DD-RSH-CAM run on β-Ga2O3 [C2/m], interstitial Ni (remark: a lower state may be missing; the carriers may be the host's own; a charge may not be stable; a further charge may be stable; this method missed its lab check) finished: upper limit of the stable charge-state range = 4 e